Computed values

With r2SCAN, we obtain for Ag2IrF6 (P42/mnm, #136) a theoretical energy gap of 0.30 eV.
With r2SCAN, we obtain for Tl2Cu3RuF12 (C2/m) a theoretical energy gap of 0.43 eV.